Relaxed structures from a DFT study of an adlayer of acac on Al-terminated NiAl(100)

They can include metastable forms and reference structures, such as a clean host or a free molecule. Learned potentials proposed many of the starting structures, and made any amorphous part.

A slab (Al72C15H21Ni54O6), relaxed in rev-vdW-DF2 with the first 72 atoms held:
168
Lattice="12.2214 0 0 0 12.2214 0 0 0 30" pbc="T T F"
Al 2.037 0 6
Al 6.111 0 6
Al 10.184 0 6
Al 0 2.037 6
Al 4.074 2.037 6
Al 8.148 2.037 6
Al 2.037 4.074 6
Al 6.111 4.074 6
Al 10.184 4.074 6
Al 0 6.111 6
Al 4.074 6.111 6
Al 8.148 6.111 6
Al 2.037 8.148 6
Al 6.111 8.148 6
Al 10.184 8.148 6
Al 0 10.184 6
Al 4.074 10.184 6
Al 8.148 10.184 6
Ni 0 0 7.44
Ni 4.074 0 7.44
Ni 8.148 0 7.44
Ni 2.037 2.037 7.44
Ni 6.111 2.037 7.44
Ni 10.184 2.037 7.44
Ni 0 4.074 7.44
Ni 4.074 4.074 7.44
Ni 8.148 4.074 7.44
Ni 2.037 6.111 7.44
Ni 6.111 6.111 7.44
Ni 10.184 6.111 7.44
Ni 0 8.148 7.44
Ni 4.074 8.148 7.44
Ni 8.148 8.148 7.44
Ni 2.037 10.184 7.44
Ni 6.111 10.184 7.44
Ni 10.184 10.184 7.44
Al 2.037 0 8.881
Al 6.111 0 8.881
Al 10.184 0 8.881
Al 0 2.037 8.881
Al 4.074 2.037 8.881
Al 8.148 2.037 8.881
Al 2.037 4.074 8.881
Al 6.111 4.074 8.881
Al 10.184 4.074 8.881
Al 0 6.111 8.881
Al 4.074 6.111 8.881
Al 8.148 6.111 8.881
Al 2.037 8.148 8.881
Al 6.111 8.148 8.881
Al 10.184 8.148 8.881
Al 0 10.184 8.881
Al 4.074 10.184 8.881
Al 8.148 10.184 8.881
Ni 0 0 10.321
Ni 4.074 0 10.321
Ni 8.148 0 10.321
Ni 2.037 2.037 10.321
Ni 6.111 2.037 10.321
Ni 10.184 2.037 10.321
Ni 0 4.074 10.321
Ni 4.074 4.074 10.321
Ni 8.148 4.074 10.321
Ni 2.037 6.111 10.321
Ni 6.111 6.111 10.321
Ni 10.184 6.111 10.321
Ni 0 8.148 10.321
Ni 4.074 8.148 10.321
Ni 8.148 8.148 10.321
Ni 2.037 10.184 10.321
Ni 6.111 10.184 10.321
Ni 10.184 10.184 10.321
Al 12.207 2.031 11.741
Al 10.187 4.065 11.743
Al 0.008 6.097 11.749
Al 8.139 10.162 11.749
Al 10.204 12.217 11.749
Al 4.077 2.046 11.785
Al 8.147 2.039 11.758
Al 2.037 4.089 11.752
Al 6.096 4.085 11.769
Al 4.077 6.104 11.762
Al 8.127 6.113 11.763
Al 6.13 8.148 11.754
Al 2.035 8.153 11.767
Al 10.183 8.161 11.754
Al 0.001 10.184 11.77
Al 4.076 10.199 11.767
Al 2.04 12.215 11.771
Al 6.108 12.215 11.76
Ni 2.002 2.057 13.143
Ni 10.177 6.116 13.108
Ni 4.098 8.152 13.131
Ni 8.169 12.194 13.127
Ni 6.125 2.018 13.225
Ni 10.186 2.036 13.25
Ni 0.013 4.023 13.226
Ni 8.149 4.065 13.203
Ni 2.045 6.119 13.238
Ni 0.016 8.103 13.213
Ni 10.134 10.191 13.227
Ni 0.018 0.034 13.275
Ni 4.089 0.012 13.274
Ni 4.014 4.108 13.29
Ni 6.09 6.152 13.278
Ni 8.148 8.148 13.303
Ni 2.058 10.194 13.284
Ni 6.122 10.171 13.281
Al 10.181 4.125 14.542
Al 12.185 10.177 14.535
Al 2.05 0.012 14.649
Al 6.144 0.007 14.63
Al 10.166 0.004 14.593
Al 12.198 2.018 14.627
Al 8.16 2.055 14.621
Al 2.011 4.065 14.639
Al 6.103 4.085 14.552
Al 8.179 6.076 14.599
Al 12.191 6.069 14.561
Al 6.102 8.128 14.636
Al 10.22 8.102 14.571
Al 2.01 8.158 14.643
Al 4.077 10.15 14.644
Al 8.138 10.186 14.634
Al 4.085 2.067 14.665
Al 4.055 6.138 14.664
O 6.805 0.221 16.271
O 2.188 0.681 16.28
O 3.836 6.795 16.297
C 7.946 1.082 16.423
C 3.038 1.824 16.447
O 12.17 2.371 16.42
C 3.013 7.962 16.424
O 6.095 8.429 16.438
O 8.565 10.227 16.405
C 3.871 9.263 16.635
C 9.232 0.301 16.677
C 2.218 3.11 16.69
C 9.364 11.144 16.905
C 0.841 3.149 16.983
C 5.231 9.179 17.05
H 9.998 0.902 17.184
H 3.307 9.993 17.234
H 2.792 3.86 17.25
H 10.938 9.729 17.303
H 6.822 2.644 17.428
H 4.569 0.726 17.529
H 11.687 4.726 17.465
H 1.459 6.918 17.508
C 7.702 2.009 17.616
C 3.9 1.585 17.688
C 2.13 7.779 17.658
H 6.252 10.921 17.71
H 8.566 2.671 17.79
H 1.504 8.667 17.84
C 10.469 10.612 17.771
H 4.529 2.459 17.917
C 0.268 4.14 17.948
H 11.232 11.371 17.991
C 5.779 10.022 18.154
H 1.027 4.812 18.365
H 7.513 1.423 18.535
H 3.252 1.377 18.56
H 2.748 7.587 18.555
H 6.575 9.465 18.668
H 10.022 10.272 18.721
H 12.019 3.576 18.772
H 5.001 10.336 18.86

A slab (Al72C20H28Ni54O8), relaxed in rev-vdW-DF2 with the first 72 atoms held:
182
Lattice="12.2214 0 0 0 12.2214 0 0 0 30" pbc="T T F"
Al 2.037 0 6
Al 6.111 0 6
Al 10.184 0 6
Al 0 2.037 6
Al 4.074 2.037 6
Al 8.148 2.037 6
Al 2.037 4.074 6
Al 6.111 4.074 6
Al 10.184 4.074 6
Al 0 6.111 6
Al 4.074 6.111 6
Al 8.148 6.111 6
Al 2.037 8.148 6
Al 6.111 8.148 6
Al 10.184 8.148 6
Al 0 10.184 6
Al 4.074 10.184 6
Al 8.148 10.184 6
Ni 0 0 7.44
Ni 4.074 0 7.44
Ni 8.148 0 7.44
Ni 2.037 2.037 7.44
Ni 6.111 2.037 7.44
Ni 10.184 2.037 7.44
Ni 0 4.074 7.44
Ni 4.074 4.074 7.44
Ni 8.148 4.074 7.44
Ni 2.037 6.111 7.44
Ni 6.111 6.111 7.44
Ni 10.184 6.111 7.44
Ni 0 8.148 7.44
Ni 4.074 8.148 7.44
Ni 8.148 8.148 7.44
Ni 2.037 10.184 7.44
Ni 6.111 10.184 7.44
Ni 10.184 10.184 7.44
Al 2.037 0 8.881
Al 6.111 0 8.881
Al 10.184 0 8.881
Al 0 2.037 8.881
Al 4.074 2.037 8.881
Al 8.148 2.037 8.881
Al 2.037 4.074 8.881
Al 6.111 4.074 8.881
Al 10.184 4.074 8.881
Al 0 6.111 8.881
Al 4.074 6.111 8.881
Al 8.148 6.111 8.881
Al 2.037 8.148 8.881
Al 6.111 8.148 8.881
Al 10.184 8.148 8.881
Al 0 10.184 8.881
Al 4.074 10.184 8.881
Al 8.148 10.184 8.881
Ni 0 0 10.321
Ni 4.074 0 10.321
Ni 8.148 0 10.321
Ni 2.037 2.037 10.321
Ni 6.111 2.037 10.321
Ni 10.184 2.037 10.321
Ni 0 4.074 10.321
Ni 4.074 4.074 10.321
Ni 8.148 4.074 10.321
Ni 2.037 6.111 10.321
Ni 6.111 6.111 10.321
Ni 10.184 6.111 10.321
Ni 0 8.148 10.321
Ni 4.074 8.148 10.321
Ni 8.148 8.148 10.321
Ni 2.037 10.184 10.321
Ni 6.111 10.184 10.321
Ni 10.184 10.184 10.321
Al 2.029 0.016 11.733
Al 0.007 2.03 11.738
Al 6.126 4.073 11.739
Al 4.08 6.132 11.747
Al 8.139 6.104 11.734
Al 6.092 8.143 11.74
Al 12.215 10.189 11.739
Al 10.176 12.202 11.735
Al 4.082 2.032 11.753
Al 8.136 2.027 11.755
Al 2.03 4.082 11.758
Al 10.189 4.072 11.754
Al 0.009 6.103 11.751
Al 2.047 8.141 11.762
Al 10.193 8.144 11.751
Al 4.09 10.191 11.758
Al 8.141 10.201 11.755
Al 6.105 12.22 11.777
Ni 10.188 2.007 13.102
Ni 4.095 4.098 13.098
Ni 8.128 8.153 13.093
Ni 2.042 10.208 13.116
Ni 4.01 0.016 13.245
Ni 2.034 2.063 13.221
Ni 12.219 4.021 13.226
Ni 8.156 4.08 13.224
Ni 2.083 6.102 13.237
Ni 6.113 6.111 13.24
Ni 10.151 6.1 13.175
Ni 0.025 8.173 13.18
Ni 10.192 10.17 13.248
Ni 12.19 12.212 13.223
Ni 6.129 2.07 13.27
Ni 4.074 8.163 13.283
Ni 6.115 10.126 13.251
Ni 8.168 12.211 13.269
Al 12.215 6.105 14.504
Al 6.092 12.2 14.543
Al 1.959 0.034 14.554
Al 8.165 2.033 14.617
Al 12.168 2.038 14.612
Al 4.08 2.069 14.586
Al 6.117 4.073 14.588
Al 10.197 4.085 14.63
Al 4.077 6.075 14.62
Al 8.166 6.141 14.587
Al 2.027 8.129 14.635
Al 6.115 8.114 14.609
Al 10.224 8.12 14.591
Al 8.159 10.134 14.621
Al 0.026 10.165 14.606
Al 4.026 10.21 14.613
Al 10.17 12.209 14.588
Al 2.022 4.083 14.653
O 8.85 2.173 16.238
O 4.012 2.786 16.203
O 8.347 6.81 16.23
O 2.21 0.018 16.35
O 0.614 9.935 16.269
C 9.986 3.021 16.399
C 3.134 3.895 16.404
O 6.2 4.437 16.387
C 9.205 7.945 16.367
C 1.803 9.147 16.424
O 10.482 12.157 16.393
O 6.131 8.428 16.455
C 8.348 9.295 16.548
C 11.297 2.168 16.613
C 3.962 5.226 16.605
C 3.053 10.024 16.666
C 3.039 11.407 16.926
C 11.202 0.808 17.028
C 5.322 5.13 17.032
C 7.043 9.077 17.093
H 11.996 2.731 17.242
H 3.389 5.912 17.243
H 3.822 9.487 17.236
H 8.932 9.984 17.177
H 4.361 0.795 17.472
H 8.888 4.504 17.533
H 10.666 6.857 17.521
H 0.801 7.544 17.501
H 1.848 2.667 17.619
C 10.043 7.76 17.628
C 2.369 3.632 17.701
C 9.768 3.857 17.661
C 1.614 8.268 17.663
H 10.709 8.62 17.79
H 1.63 4.424 17.909
H 10.639 4.498 17.872
H 2.532 7.709 17.903
C 3.996 12.059 17.878
H 0.111 11.495 17.991
H 6.851 6.208 18.064
C 11.931 0.272 18.219
C 5.836 5.83 18.25
H 4.827 11.403 18.151
H 9.596 3.195 18.532
H 9.404 7.618 18.521
H 1.349 8.892 18.539
C 6.704 9.539 18.475
H 0.502 0.952 18.555
H 3.066 3.566 18.559
H 5.163 6.635 18.57
H 7.026 10.581 18.622
H 5.636 9.43 18.699
H 3.432 0.079 18.798
H 11.193 0.173 19.036
H 5.888 5.081 19.061
H 7.283 8.93 19.191

A slab (Al72C20H28Ni54O8), relaxed in rev-vdW-DF2 with the first 72 atoms held:
182
Lattice="12.2214 0 0 0 12.2214 0 0 0 30" pbc="T T F"
Al 2.037 0 6
Al 6.111 0 6
Al 10.184 0 6
Al 0 2.037 6
Al 4.074 2.037 6
Al 8.148 2.037 6
Al 2.037 4.074 6
Al 6.111 4.074 6
Al 10.184 4.074 6
Al 0 6.111 6
Al 4.074 6.111 6
Al 8.148 6.111 6
Al 2.037 8.148 6
Al 6.111 8.148 6
Al 10.184 8.148 6
Al 0 10.184 6
Al 4.074 10.184 6
Al 8.148 10.184 6
Ni 0 0 7.44
Ni 4.074 0 7.44
Ni 8.148 0 7.44
Ni 2.037 2.037 7.44
Ni 6.111 2.037 7.44
Ni 10.184 2.037 7.44
Ni 0 4.074 7.44
Ni 4.074 4.074 7.44
Ni 8.148 4.074 7.44
Ni 2.037 6.111 7.44
Ni 6.111 6.111 7.44
Ni 10.184 6.111 7.44
Ni 0 8.148 7.44
Ni 4.074 8.148 7.44
Ni 8.148 8.148 7.44
Ni 2.037 10.184 7.44
Ni 6.111 10.184 7.44
Ni 10.184 10.184 7.44
Al 2.037 0 8.881
Al 6.111 0 8.881
Al 10.184 0 8.881
Al 0 2.037 8.881
Al 4.074 2.037 8.881
Al 8.148 2.037 8.881
Al 2.037 4.074 8.881
Al 6.111 4.074 8.881
Al 10.184 4.074 8.881
Al 0 6.111 8.881
Al 4.074 6.111 8.881
Al 8.148 6.111 8.881
Al 2.037 8.148 8.881
Al 6.111 8.148 8.881
Al 10.184 8.148 8.881
Al 0 10.184 8.881
Al 4.074 10.184 8.881
Al 8.148 10.184 8.881
Ni 0 0 10.321
Ni 4.074 0 10.321
Ni 8.148 0 10.321
Ni 2.037 2.037 10.321
Ni 6.111 2.037 10.321
Ni 10.184 2.037 10.321
Ni 0 4.074 10.321
Ni 4.074 4.074 10.321
Ni 8.148 4.074 10.321
Ni 2.037 6.111 10.321
Ni 6.111 6.111 10.321
Ni 10.184 6.111 10.321
Ni 0 8.148 10.321
Ni 4.074 8.148 10.321
Ni 8.148 8.148 10.321
Ni 2.037 10.184 10.321
Ni 6.111 10.184 10.321
Ni 10.184 10.184 10.321
Al 10.188 0.007 11.73
Al 12.21 2.03 11.733
Al 6.085 4.075 11.746
Al 10.191 4.076 11.744
Al 4.08 6.107 11.748
Al 8.144 6.118 11.73
Al 6.122 8.14 11.733
Al 0.025 10.186 11.746
Al 8.141 10.187 11.744
Al 2.031 12.218 11.748
Al 4.079 2.043 11.766
Al 8.137 2.023 11.757
Al 2.037 4.089 11.753
Al 0 6.109 11.76
Al 10.195 8.133 11.757
Al 2.032 8.154 11.766
Al 4.074 10.2 11.753
Al 6.111 12.22 11.76
Ni 2.016 2.055 13.124
Ni 8.126 4.085 13.09
Ni 4.095 8.166 13.124
Ni 10.207 10.196 13.09
Ni 4.031 0.01 13.203
Ni 10.171 2.034 13.202
Ni 6.112 2.07 13.231
Ni 12.209 4.025 13.232
Ni 2.08 6.12 13.203
Ni 6.106 6.098 13.234
Ni 10.148 6.091 13.241
Ni 8.161 8.145 13.202
Ni 12.22 8.181 13.231
Ni 6.123 10.136 13.232
Ni 0.005 12.208 13.234
Ni 8.184 12.202 13.241
Ni 4.062 4.095 13.292
Ni 2.049 10.206 13.292
Al 0.013 6.097 14.514
Al 6.098 12.207 14.514
Al 2.04 0.035 14.624
Al 4.09 2.035 14.629
Al 8.128 2.014 14.636
Al 12.203 1.997 14.567
Al 2.023 4.064 14.611
Al 6.141 4.069 14.616
Al 10.15 4.056 14.594
Al 4.071 6.145 14.624
Al 8.158 6.093 14.574
Al 2.021 8.146 14.629
Al 6.129 8.108 14.566
Al 10.204 8.125 14.636
Al 4.087 10.174 14.611
Al 8.182 10.167 14.594
Al 12.191 10.179 14.616
Al 10.174 12.204 14.574
O 9.444 3.957 16.213
O 8.889 10.068 16.213
O 2.276 0.648 16.28
O 0.022 2.337 16.348
O 3.835 6.76 16.28
O 6.089 8.447 16.348
O 10.524 0.025 16.374
C 3.096 1.823 16.427
C 8.325 3.086 16.396
O 7.808 6.135 16.374
C 3.015 7.934 16.427
C 10.008 9.197 16.396
C 6.992 3.917 16.584
C 11.34 10.028 16.584
C 2.264 3.099 16.668
C 3.848 9.211 16.667
C 0.88 3.141 16.916
C 5.232 9.252 16.916
C 7.087 5.274 17.013
C 11.245 11.385 17.013
H 6.3 3.344 17.215
H 2.825 3.858 17.231
H 12.032 9.455 17.215
H 3.288 9.97 17.23
H 11.602 4.606 17.425
H 6.734 10.711 17.43
H 4.692 0.786 17.471
H 1.419 6.899 17.472
H 9.477 1.714 17.603
H 8.855 7.825 17.602
C 3.976 1.602 17.658
C 8.551 2.296 17.686
C 2.135 7.715 17.659
C 9.781 8.407 17.686
H 0.789 0.063 17.759
H 5.323 6.175 17.759
H 7.72 1.598 17.88
H 4.549 2.505 17.918
C 0.274 4.132 17.864
H 10.612 7.709 17.88
H 1.563 8.618 17.918
C 5.838 10.241 17.866
H 0.999 4.881 18.204
C 6.29 5.805 18.159
H 5.115 10.991 18.204
C 12.043 11.916 18.159
H 3.353 1.327 18.531
H 8.641 2.987 18.547
H 2.759 7.44 18.531
H 9.692 9.097 18.547
H 11.528 0.559 18.601
H 6.806 6.668 18.602
H 12.139 3.567 18.744
H 6.19 9.674 18.747
H 6.096 5.034 18.914
H 0.014 11.145 18.915

A slab (Al72C20H28Ni54O8), relaxed in rev-vdW-DF2 with the first 72 atoms held:
182
Lattice="12.2214 0 0 0 12.2214 0 0 0 30" pbc="T T F"
Al 2.037 0 6
Al 6.111 0 6
Al 10.184 0 6
Al 0 2.037 6
Al 4.074 2.037 6
Al 8.148 2.037 6
Al 2.037 4.074 6
Al 6.111 4.074 6
Al 10.184 4.074 6
Al 0 6.111 6
Al 4.074 6.111 6
Al 8.148 6.111 6
Al 2.037 8.148 6
Al 6.111 8.148 6
Al 10.184 8.148 6
Al 0 10.184 6
Al 4.074 10.184 6
Al 8.148 10.184 6
Ni 0 0 7.44
Ni 4.074 0 7.44
Ni 8.148 0 7.44
Ni 2.037 2.037 7.44
Ni 6.111 2.037 7.44
Ni 10.184 2.037 7.44
Ni 0 4.074 7.44
Ni 4.074 4.074 7.44
Ni 8.148 4.074 7.44
Ni 2.037 6.111 7.44
Ni 6.111 6.111 7.44
Ni 10.184 6.111 7.44
Ni 0 8.148 7.44
Ni 4.074 8.148 7.44
Ni 8.148 8.148 7.44
Ni 2.037 10.184 7.44
Ni 6.111 10.184 7.44
Ni 10.184 10.184 7.44
Al 2.037 0 8.881
Al 6.111 0 8.881
Al 10.184 0 8.881
Al 0 2.037 8.881
Al 4.074 2.037 8.881
Al 8.148 2.037 8.881
Al 2.037 4.074 8.881
Al 6.111 4.074 8.881
Al 10.184 4.074 8.881
Al 0 6.111 8.881
Al 4.074 6.111 8.881
Al 8.148 6.111 8.881
Al 2.037 8.148 8.881
Al 6.111 8.148 8.881
Al 10.184 8.148 8.881
Al 0 10.184 8.881
Al 4.074 10.184 8.881
Al 8.148 10.184 8.881
Ni 0 0 10.321
Ni 4.074 0 10.321
Ni 8.148 0 10.321
Ni 2.037 2.037 10.321
Ni 6.111 2.037 10.321
Ni 10.184 2.037 10.321
Ni 0 4.074 10.321
Ni 4.074 4.074 10.321
Ni 8.148 4.074 10.321
Ni 2.037 6.111 10.321
Ni 6.111 6.111 10.321
Ni 10.184 6.111 10.321
Ni 0 8.148 10.321
Ni 4.074 8.148 10.321
Ni 8.148 8.148 10.321
Ni 2.037 10.184 10.321
Ni 6.111 10.184 10.321
Ni 10.184 10.184 10.321
Al 10.188 0.007 11.73
Al 12.21 2.03 11.733
Al 6.085 4.075 11.746
Al 10.191 4.076 11.744
Al 4.08 6.107 11.748
Al 8.144 6.118 11.73
Al 6.122 8.14 11.733
Al 0.025 10.186 11.746
Al 8.142 10.187 11.744
Al 2.031 12.218 11.748
Al 4.078 2.043 11.766
Al 8.137 2.023 11.757
Al 2.037 4.09 11.753
Al 0 6.109 11.76
Al 10.196 8.133 11.757
Al 2.032 8.154 11.766
Al 4.074 10.2 11.753
Al 6.111 12.22 11.76
Ni 2.016 2.055 13.124
Ni 8.126 4.085 13.09
Ni 4.095 8.166 13.124
Ni 10.207 10.196 13.09
Ni 4.03 0.01 13.204
Ni 10.171 2.034 13.202
Ni 6.112 2.07 13.231
Ni 12.209 4.025 13.231
Ni 2.081 6.121 13.204
Ni 6.106 6.098 13.234
Ni 10.148 6.091 13.241
Ni 8.162 8.145 13.202
Ni -0.001 8.181 13.231
Ni 6.123 10.136 13.231
Ni 0.004 12.209 13.234
Ni 8.184 12.202 13.241
Ni 4.062 4.096 13.293
Ni 2.049 10.206 13.292
Al 0.013 6.097 14.514
Al 6.098 12.207 14.514
Al 2.039 0.035 14.624
Al 4.089 2.036 14.63
Al 8.128 2.014 14.636
Al 12.203 1.997 14.567
Al 2.023 4.064 14.611
Al 6.141 4.068 14.616
Al 10.15 4.056 14.594
Al 4.072 6.146 14.625
Al 8.158 6.093 14.574
Al 2.022 8.147 14.63
Al 6.13 8.108 14.567
Al 10.204 8.125 14.636
Al 4.088 10.175 14.611
Al 8.182 10.167 14.594
Al 12.191 10.179 14.616
Al 10.174 12.204 14.574
O 9.443 3.957 16.212
O 8.89 10.068 16.212
O 2.274 0.65 16.28
O 0.02 2.337 16.348
O 3.838 6.763 16.28
O 6.093 8.448 16.348
O 10.524 0.024 16.374
C 3.094 1.825 16.428
C 8.324 3.086 16.396
O 7.808 6.135 16.374
C 3.019 7.938 16.427
C 10.008 9.196 16.396
C 6.992 3.917 16.584
C 11.341 10.027 16.584
C 2.261 3.101 16.668
C 3.852 9.215 16.666
C 0.877 3.143 16.916
C 5.236 9.254 16.916
C 7.087 5.274 17.013
C 11.245 11.384 17.013
H 6.3 3.344 17.215
H 2.821 3.86 17.232
H 12.033 9.455 17.215
H 3.293 9.974 17.23
H 11.596 4.604 17.425
H 6.737 10.715 17.426
H 4.69 0.79 17.473
H 1.422 6.906 17.476
H 9.478 1.715 17.602
H 8.855 7.824 17.602
C 3.973 1.605 17.66
C 8.551 2.296 17.686
C 2.14 7.721 17.66
C 9.782 8.406 17.685
H 0.788 0.064 17.76
H 5.324 6.176 17.761
H 7.721 1.596 17.879
H 4.545 2.509 17.919
C 0.271 4.134 17.863
H 10.613 7.707 17.878
H 1.569 8.626 17.919
C 5.843 10.243 17.865
H 0.995 4.886 18.199
C 6.291 5.805 18.159
H 5.119 10.993 18.205
C 12.042 11.916 18.159
H 3.349 1.33 18.531
H 8.64 2.986 18.547
H 2.764 7.446 18.532
H 9.693 9.095 18.547
H 11.526 0.558 18.601
H 6.808 6.668 18.602
H 12.141 3.57 18.746
H 6.198 9.677 18.745
H 6.097 5.034 18.915
H 0.014 11.145 18.915

A slab (Al72C20H28Ni54O8), relaxed in rev-vdW-DF2 with the first 72 atoms held:
182
Lattice="12.2214 0 0 0 12.2214 0 0 0 30" pbc="T T F"
Al 2.037 0 6
Al 6.111 0 6
Al 10.184 0 6
Al 0 2.037 6
Al 4.074 2.037 6
Al 8.148 2.037 6
Al 2.037 4.074 6
Al 6.111 4.074 6
Al 10.184 4.074 6
Al 0 6.111 6
Al 4.074 6.111 6
Al 8.148 6.111 6
Al 2.037 8.148 6
Al 6.111 8.148 6
Al 10.184 8.148 6
Al 0 10.184 6
Al 4.074 10.184 6
Al 8.148 10.184 6
Ni 0 0 7.44
Ni 4.074 0 7.44
Ni 8.148 0 7.44
Ni 2.037 2.037 7.44
Ni 6.111 2.037 7.44
Ni 10.184 2.037 7.44
Ni 0 4.074 7.44
Ni 4.074 4.074 7.44
Ni 8.148 4.074 7.44
Ni 2.037 6.111 7.44
Ni 6.111 6.111 7.44
Ni 10.184 6.111 7.44
Ni 0 8.148 7.44
Ni 4.074 8.148 7.44
Ni 8.148 8.148 7.44
Ni 2.037 10.184 7.44
Ni 6.111 10.184 7.44
Ni 10.184 10.184 7.44
Al 2.037 0 8.881
Al 6.111 0 8.881
Al 10.184 0 8.881
Al 0 2.037 8.881
Al 4.074 2.037 8.881
Al 8.148 2.037 8.881
Al 2.037 4.074 8.881
Al 6.111 4.074 8.881
Al 10.184 4.074 8.881
Al 0 6.111 8.881
Al 4.074 6.111 8.881
Al 8.148 6.111 8.881
Al 2.037 8.148 8.881
Al 6.111 8.148 8.881
Al 10.184 8.148 8.881
Al 0 10.184 8.881
Al 4.074 10.184 8.881
Al 8.148 10.184 8.881
Ni 0 0 10.321
Ni 4.074 0 10.321
Ni 8.148 0 10.321
Ni 2.037 2.037 10.321
Ni 6.111 2.037 10.321
Ni 10.184 2.037 10.321
Ni 0 4.074 10.321
Ni 4.074 4.074 10.321
Ni 8.148 4.074 10.321
Ni 2.037 6.111 10.321
Ni 6.111 6.111 10.321
Ni 10.184 6.111 10.321
Ni 0 8.148 10.321
Ni 4.074 8.148 10.321
Ni 8.148 8.148 10.321
Ni 2.037 10.184 10.321
Ni 6.111 10.184 10.321
Ni 10.184 10.184 10.321
Al 8.14 2.039 11.729
Al 0.011 6.091 11.749
Al 4.06 6.117 11.747
Al 8.156 6.116 11.741
Al 2.059 8.147 11.748
Al 6.109 8.14 11.732
Al 8.147 10.193 11.73
Al 10.186 12.21 11.724
Al 2.036 0 11.776
Al 6.105 0.013 11.753
Al 0.02 2.032 11.762
Al 4.068 2.017 11.753
Al 2.019 4.078 11.75
Al 6.109 4.075 11.753
Al 10.194 4.083 11.758
Al 10.184 8.142 11.756
Al 0.013 10.192 11.758
Al 4.051 10.191 11.757
Ni 10.19 2.026 13.102
Ni 4.042 4.055 13.121
Ni 0.037 8.131 13.111
Ni 6.092 10.17 13.1
Ni 8.137 0.022 13.178
Ni 8.161 4.041 13.178
Ni 6.077 6.126 13.174
Ni 10.238 6.114 13.224
Ni 8.14 8.199 13.223
Ni 10.177 10.177 13.202
Ni 4.112 12.206 13.249
Ni 2.031 2.088 13.258
Ni 6.132 2.064 13.262
Ni -0.001 4.049 13.288
Ni 2.035 6.114 13.258
Ni 4.093 8.158 13.269
Ni 2.046 10.146 13.284
Ni 12.173 12.213 13.252
Al 2.037 0.013 14.532
Al 8.156 6.106 14.474
Al 10.114 12.214 14.533
Al 6.137 0.022 14.625
Al 8.179 2.049 14.6
Al 4.102 2.055 14.582
Al 2.027 4.106 14.637
Al 6.136 4.118 14.6
Al 10.175 4.094 14.634
Al 4.084 6.086 14.592
Al 12.213 6.15 14.625
Al 6.157 8.14 14.581
Al 10.167 8.146 14.613
Al 2.047 8.155 14.616
Al 8.118 10.217 14.568
Al 12.21 10.164 14.61
Al 12.159 2.013 14.653
Al 4.122 10.216 14.654
O 4.261 5.47 16.242
O 12.057 9.505 16.244
O 7.477 10.357 16.212
O 8.769 2.29 16.261
O 10.288 12.194 16.345
C 9.964 3.062 16.411
O 2.101 3.642 16.397
C 5.163 4.371 16.414
O 2.047 7.814 16.414
O 5.883 8.14 16.394
C 11.187 8.376 16.394
C 6.345 11.206 16.401
C 11.235 2.136 16.628
C 12.002 7.077 16.647
C 5.023 10.347 16.613
C 4.432 3.088 16.714
C 3.066 2.88 16.891
C 11.036 0.78 17.022
C 1.15 7.079 17.011
C 5.177 8.995 17.051
H 1.851 1.119 17.161
H 5.062 2.346 17.218
H 11.419 6.367 17.247
H 11.957 2.651 17.275
H 4.331 10.899 17.265
H 6.663 5.607 17.37
H 9.675 9.523 17.45
H 7.471 0.455 17.529
H 9.018 4.657 17.545
C 6.1 4.684 17.583
C 10.289 8.623 17.609
C 2.581 1.728 17.723
C 9.813 3.908 17.676
C 6.601 12.016 17.672
H 6.814 3.864 17.753
H 2.638 5.776 17.834
H 9.607 7.774 17.781
H 5.732 0.418 17.938
H 10.748 4.437 17.916
H 0.036 11.488 17.912
H 3.401 1.085 18.069
C 1.665 6.205 18.112
C 11.673 0.151 18.221
H 4.388 7.403 18.242
C 4.543 8.486 18.305
H 0.949 5.414 18.368
H 9.544 3.267 18.538
H 5.516 4.848 18.509
H 10.904 8.771 18.518
H 3.597 9.007 18.506
H 6.812 11.338 18.521
H 2.057 2.138 18.603
H 0.06 0.851 18.801
H 10.858 11.986 18.857
H 1.802 6.843 19.004
H 5.232 8.704 19.141
